With HISS+SOC, we obtain for the Sc4C2SSe (11-20) surface (#187) (3.4 Å thin film) (remark: doubtful: this k-mesh is coarse for a metal) a valence band maximum below the vacuum level of 4.91 eV.
Calculations on the Hg2Zn3Se5 (100) surface (#44) (6.2 Å thin film) with DFT (LDA) yield a valence band maximum below the vacuum level of 5.76 eV.
Calculations on the (001) surface of LaTiO3 (C2/m) (11.7 Å film) with DFT-r2SCAN yield a valence band maximum below the vacuum level of 2.68 eV.
Calculations on the (100) surface of Ruddlesden-Popper Ba2ZrO4 (I4/mmm) (4.2 Å film) with DFT-r2SCAN yield a valence band maximum below the vacuum level of 3.99 eV.